Computed values

heavily antimony-doped 3C-SiC (F-43m) with 0.926% silicon-site substitution (4.5×10²⁰ cm⁻³), periodic dopants in the neutral charge state, lattice vectors of the r2SCAN-relaxed undoped host, spin-orbit effects omitted / TASK on r²SCAN geometries (remark: the same calculation in HSE06 missed its lab check) / optical effective mass of the undoped host in the rigid-band approximation at the same electron concentration 0.308 mₑ / unscreened plasma energy of the undoped host in the rigid-band approximation at the same electron concentration 1.42 eV
Si3Ge (P-4m2) with Sb on 6.25% of the Ge sites (7.5×10²⁰ cm⁻³), ordered alloy, periodic array of neutral dopants, at the undoped r2SCAN lattice, no spin-orbit coupling / TASK on r²SCAN geometries (remark: the same calculation in HSE06 missed its lab check) / optical effective mass of the undoped host in the rigid-band approximation at the same electron concentration 0.433 mₑ / unscreened plasma energy of the undoped host in the rigid-band approximation at the same electron concentration 1.55 eV